DFT results

At the PBE level, CuCo2AlO4 (C2/m) (at 12 GPa) shows an a-axis lattice constant of 11.58 Å, a cell parameter along the b axis of 2.807 Å, a c-axis length of 4.834 Å, a D$_{calc}$ of 5.812 g/cm³, an average distance from each atom to its closest neighbor of 1.873 Å and a shortest Cu nearest-neighbour distance of 1.884 Å.

According to PBEsol, GaBAl$_{2}$N$_{4}$ (#156) has a formation energy of -0.98 eV/atom.